DFT results

CsPt2Se3 (space group R-3m)
functional: r2SCAN+rVV10
rms displacement at 298 K (Cs, c): 0.138 Å
rms displacement at 298 K (Cs, perpendicular to c): 0.170 Å
rms displacement at 298 K (Pt, c): 0.140 Å
rms displacement at 298 K (Pt, perpendicular to c): 0.087 Å
rms displacement at 298 K (Se, c): 0.142 Å
rms displacement at 298 K (Se, perpendicular to c): 0.101 Å

alpha-Rh2O3
functional: r²SCAN
rms displacement at 298 K (Rh, c): 0.049 Å
rms displacement at 298 K (Rh, perpendicular to c): 0.047 Å
rms displacement at 298 K (O, c): 0.063 Å
rms displacement at 298 K (O, perpendicular to c): 0.060 Å

InO (space group I4/mmm)
functional: r²SCAN
rms displacement at 298 K (In, c): 0.079 Å
rms displacement at 298 K (In, perpendicular to c): 0.092 Å
rms displacement at 298 K (O, c): 0.106 Å
rms displacement at 298 K (O, perpendicular to c): 0.089 Å

ordered Ba0.8Sr0.2S (space group Immm)
functional: r2SCAN+rVV10
rms displacement at 298 K (Ba, a): 0.096 Å
rms displacement at 298 K (Ba, b): 0.096 Å
rms displacement at 298 K (Ba, c): 0.097 Å
rms displacement at 298 K (Sr, a): 0.097 Å
rms displacement at 298 K (Sr, b): 0.109 Å
rms displacement at 298 K (Sr, c): 0.096 Å

YMnTeO6 (space group C2/c)
functional: r2SCAN+U
rms displacement at 298 K (Te, a): 0.054 Å
rms displacement at 298 K (Te, b): 0.053 Å
rms displacement at 298 K (Te, c): 0.063 Å
rms displacement at 298 K (O, a): 0.079 Å
rms displacement at 298 K (O, b): 0.078 Å
rms displacement at 298 K (O, c): 0.083 Å

BaYFeO4 (space group Pnma)
functional: r2SCAN+U
rms displacement at 298 K (Ba, a): 0.083 Å
rms displacement at 298 K (Ba, b): 0.076 Å
rms displacement at 298 K (Ba, c): 0.082 Å
rms displacement at 298 K (Y, a): 0.064 Å
rms displacement at 298 K (Y, b): 0.060 Å
rms displacement at 298 K (Y, c): 0.062 Å

BiAlS3 (space group P21/c)
functional: r2SCAN+rVV10
rms displacement at 298 K (S, a): 0.108 Å
rms displacement at 298 K (S, b): 0.099 Å
rms displacement at 298 K (S, c): 0.133 Å

NiTi2S4 (space group C2/m)
functional: r²SCAN
rms displacement at 298 K (S, a): 0.075 Å
rms displacement at 298 K (S, b): 0.074 Å
rms displacement at 298 K (S, c): 0.073 Å

CsPr(CO3)2 (space group P-1)
functional: r²SCAN
rms displacement at 298 K (Cs, a): 0.123 Å
rms displacement at 298 K (Cs, b): 0.136 Å
rms displacement at 298 K (Cs, c): 0.139 Å
rms displacement at 298 K (Pr, a): 0.090 Å
rms displacement at 298 K (Pr, b): 0.093 Å
rms displacement at 298 K (Pr, c): 0.083 Å

SmBi2O4Cl (space group P4/mmm)
functional: r²SCAN
rms displacement at 298 K (Sm, c): 0.089 Å
rms displacement at 298 K (Sm, perpendicular to c): 0.069 Å
rms displacement at 298 K (Bi, c): 0.078 Å
rms displacement at 298 K (Bi, perpendicular to c): 0.077 Å
rms displacement at 298 K (O, c): 0.096 Å
rms displacement at 298 K (O, perpendicular to c): 0.080 Å

AlVO3 (space group P21/m)
functional: r2SCAN+U
rms displacement at 298 K (O, a): 0.069 Å
rms displacement at 298 K (O, b): 0.068 Å
rms displacement at 298 K (O, c): 0.072 Å

Sr4PdO6 (space group R-3c)
functional: r²SCAN
rms displacement at 298 K (Sr, c): 0.077 Å
rms displacement at 298 K (Sr, perpendicular to c): 0.080 Å
rms displacement at 298 K (Pd, c): 0.056 Å
rms displacement at 298 K (Pd, perpendicular to c): 0.059 Å
rms displacement at 298 K (O, c): 0.080 Å
rms displacement at 298 K (O, perpendicular to c): 0.086 Å

Ba2InO3Cl (space group P4/nmm)
functional: r²SCAN
rms displacement at 298 K (Ba, c): 0.087 Å
rms displacement at 298 K (Ba, perpendicular to c): 0.095 Å
rms displacement at 298 K (In, c): 0.081 Å
rms displacement at 298 K (In, perpendicular to c): 0.068 Å
rms displacement at 298 K (O, c): 0.113 Å
rms displacement at 298 K (O, perpendicular to c): 0.117 Å

PrRh2Ge2 (space group I4/mmm)
functional: r²SCAN
rms displacement at 298 K (Pr, c): 0.082 Å
rms displacement at 298 K (Pr, perpendicular to c): 0.075 Å
rms displacement at 298 K (Rh, c): 0.077 Å
rms displacement at 298 K (Rh, perpendicular to c): 0.063 Å
rms displacement at 298 K (Ge, c): 0.075 Å
rms displacement at 298 K (Ge, perpendicular to c): 0.070 Å

CdGaSbSe (space group R3m)
functional: r2SCAN+rVV10
rms displacement at 298 K (Se, c): 0.106 Å
rms displacement at 298 K (Se, perpendicular to c): 0.121 Å

SrTb2O4 (space group Pnma)
functional: r²SCAN
rms displacement at 298 K (O, a): 0.089 Å
rms displacement at 298 K (O, b): 0.075 Å
rms displacement at 298 K (O, c): 0.082 Å

K3Zn(NO3)Cl4 (space group Pnma)
functional: r²SCAN
rms displacement at 298 K (K, a): 0.186 Å
rms displacement at 298 K (K, b): 0.170 Å
rms displacement at 298 K (K, c): 0.174 Å
rms displacement at 298 K (Zn, a): 0.162 Å
rms displacement at 298 K (Zn, b): 0.152 Å
rms displacement at 298 K (Zn, c): 0.146 Å

CsLuS2 (space group R-3m)
functional: r2SCAN+rVV10
rms displacement at 298 K (Cs, c): 0.112 Å
rms displacement at 298 K (Cs, perpendicular to c): 0.124 Å
rms displacement at 298 K (Lu, c): 0.088 Å
rms displacement at 298 K (Lu, perpendicular to c): 0.082 Å
rms displacement at 298 K (S, c): 0.089 Å
rms displacement at 298 K (S, perpendicular to c): 0.089 Å

PdSe6Br2 (space group P-1)
functional: r2SCAN+rVV10
rms displacement at 298 K (Br, a): 0.170 Å
rms displacement at 298 K (Br, b): 0.160 Å
rms displacement at 298 K (Br, c): 0.146 Å

CrP4 (space group C2/c)
functional: r²SCAN
rms displacement at 298 K (Cr, a): 0.056 Å
rms displacement at 298 K (Cr, b): 0.056 Å
rms displacement at 298 K (Cr, c): 0.074 Å
rms displacement at 298 K (P, a): 0.062 Å
rms displacement at 298 K (P, b): 0.066 Å
rms displacement at 298 K (P, c): 0.072 Å

BaMg(CO3)2 (space group R-3c)
functional: r²SCAN
rms displacement at 298 K (O, c): 0.149 Å
rms displacement at 298 K (O, perpendicular to c): 0.133 Å

Ca3Si9B36C (space group R3m)
functional: r²SCAN
rms displacement at 298 K (Ca, c): 0.074 Å
rms displacement at 298 K (Ca, perpendicular to c): 0.074 Å
rms displacement at 298 K (Si, c): 0.058 Å
rms displacement at 298 K (Si, perpendicular to c): 0.057 Å
rms displacement at 298 K (B, c): 0.059 Å
rms displacement at 298 K (B, perpendicular to c): 0.058 Å

YCuTe2 (space group P3m1)
functional: r2SCAN+rVV10
rms displacement at 298 K (Y, c): 0.105 Å
rms displacement at 298 K (Y, perpendicular to c): 0.096 Å
rms displacement at 298 K (Cu, c): 0.125 Å
rms displacement at 298 K (Cu, perpendicular to c): 0.121 Å
rms displacement at 298 K (Te, c): 0.093 Å
rms displacement at 298 K (Te, perpendicular to c): 0.098 Å

Cs5CdNi4F15 (space group P63/mmc)
functional: r2SCAN+U
rms displacement at 298 K (F, c): 0.116 Å
rms displacement at 298 K (F, perpendicular to c): 0.121 Å

LaGeSbO6 (space group P312)
functional: r²SCAN
rms displacement at 298 K (La, c): 0.064 Å
rms displacement at 298 K (La, perpendicular to c): 0.085 Å
rms displacement at 298 K (Ge, c): 0.072 Å
rms displacement at 298 K (Ge, perpendicular to c): 0.060 Å
rms displacement at 298 K (Sb, c): 0.068 Å
rms displacement at 298 K (Sb, perpendicular to c): 0.057 Å

BiSb7Te12 (space group C2/m)
functional: r2SCAN+rVV10
rms displacement at 298 K (Te, a): 0.117 Å
rms displacement at 298 K (Te, b): 0.115 Å
rms displacement at 298 K (Te, c): 0.122 Å

DyAsO4 (space group I41/amd)
functional: r²SCAN
rms displacement at 298 K (Dy, c): 0.057 Å
rms displacement at 298 K (Dy, perpendicular to c): 0.067 Å
rms displacement at 298 K (As, c): 0.053 Å
rms displacement at 298 K (As, perpendicular to c): 0.066 Å
rms displacement at 298 K (O, c): 0.076 Å
rms displacement at 298 K (O, perpendicular to c): 0.096 Å

Mn3(BO3)2 (space group Pnnm)
functional: r2SCAN+U
rms displacement at 298 K (O, a): 0.076 Å
rms displacement at 298 K (O, b): 0.092 Å
rms displacement at 298 K (O, c): 0.083 Å

ZrTe4 (space group P4/mcc)
functional: r2SCAN+rVV10
rms displacement at 298 K (Zr, c): 0.097 Å
rms displacement at 298 K (Zr, perpendicular to c): 0.088 Å
rms displacement at 298 K (Te, c): 0.104 Å
rms displacement at 298 K (Te, perpendicular to c): 0.096 Å

LiPbP3O9 (space group P-1)
functional: r²SCAN
rms displacement at 298 K (Li, a): 0.122 Å
rms displacement at 298 K (Li, b): 0.137 Å
rms displacement at 298 K (Li, c): 0.148 Å
rms displacement at 298 K (Pb, a): 0.102 Å
rms displacement at 298 K (Pb, b): 0.100 Å
rms displacement at 298 K (Pb, c): 0.106 Å

Pd3Te2 (space group Cmcm)
functional: r²SCAN
rms displacement at 298 K (Pd, a): 0.128 Å
rms displacement at 298 K (Pd, b): 0.106 Å
rms displacement at 298 K (Pd, c): 0.103 Å
rms displacement at 298 K (Te, a): 0.101 Å
rms displacement at 298 K (Te, b): 0.101 Å
rms displacement at 298 K (Te, c): 0.099 Å

LaGaTeO6 (space group P-31c)
functional: r²SCAN
rms displacement at 298 K (La, c): 0.065 Å
rms displacement at 298 K (La, perpendicular to c): 0.086 Å
rms displacement at 298 K (Ga, c): 0.081 Å
rms displacement at 298 K (Ga, perpendicular to c): 0.065 Å
rms displacement at 298 K (Te, c): 0.067 Å
rms displacement at 298 K (Te, perpendicular to c): 0.058 Å